DFT results

BaSrAg4As4 in I41/amd by AM05 (remark: doubtful: it includes the strain energy of another functional's geometry) => energy of mixing from BaAg2As2 and SrAg2As2 in the I4/mmm structure 4.562 meV/atom
BaSr3Ag8As8 in I4/mmm by r2SCAN (remark: doubtful: it includes the strain energy of another functional's geometry) => energy of mixing from BaAg2As2 and SrAg2As2 in the I4/mmm structure 3.665 meV/atom